Calculated properties

[GGA-PBEsol] Cr2VTiN4 (Pmm2, orthorhombic), at 4.5 GPa (remark: doubtful): distance from Cr to its farthest first-shell neighbor = 2.050 Å, volume change = -1.542 %
[HSE] PbSnSSe (Pmm2): computed E_g (direct) = 1.075 eV
[PET-MAD-S 1.6 (machine-learned potential)] Ba2LaTaO6 (P21/c), +2.4% biaxial strain in the (010) plane: energy difference ΔE with respect to the unstrained lattice = 11.90 meV atom⁻¹, average in-plane stress (σ_xx + σ_yy)/2 (tensile > 0) = 4.747 GPa
[DFT-LDA] Al2AgS4 (P-42m, tetragonal) (remark: without LO-TO splitting): maximum zone-center phonon frequency (no LO-TO splitting) = 461 cm^-1
[rVV10] MnVLaP2 (I-4m2, tetragonal) (remark: doubtful): K_0 = 92 GPa
[r²SCAN] Au2B2S2TeSe (C2, monoclinic): formation enthalpy = 0.0 eV per atom
[MS1] YSiO (R-3m): computed E_g (direct) = 1.444 eV
[HSE] Co4V3ZrGe4 (Pm, monoclinic): formation enthalpy = -0.2 eV per atom